When substitutional arsenic on the tellurium site (site 2 of 3) in MoTe2 (P-6m2, No. 187) (As doping level: 4.17%) is calculated with hybrid DFT (HSE06) (remark: doubtful), the calculated maximum bandgap in the neighbourhood of the Fermi energy is 0.853 eV, the net spin magnetic moment per cell is 0.500 μ_B and the highest spin magnetic moment among all atomic sites is 0.132 μ_B. Experimentally, undoped MoTe2 (2H) has a band gap of 1.0 eV (approximate value).
When a (010) slab of Sc2ZrCoCu2Al3 (Amm2, No. 38) (17.0 Å thick film) is calculated with HISS, the workfunction is 3.3 eV.